Computed values

When the Σ53 (720)[001] symmetric tilt grain boundary in fcc Ir is calculated with r²SCAN, the shortest Ir–Ir interatomic distance is 2.34 angstrom.